First-principles data

solid Mg2(hmds)2(C7H12N3)2 (C7H12N3 has SMILES C1CN=C2[N-]CCCN2C1), molecular crystal, space group Pbca, 4 formula units per primitive cell, an ordered model of a disordered crystal by rev-vdW-DF2 -> average magnesium–nitrogen bond length 2.095 angstrom, mean d(Mg···Mg), bridged 2.908 angstrom, shortest intermolecular H···H distance 2.06 angstrom, shortest non-bonded C...H distance between molecules 2.74 angstrom, shortest non-bonded N...H distance between molecules 2.90 angstrom, shortest non-bonded Mg...C distance between molecules 4.21 angstrom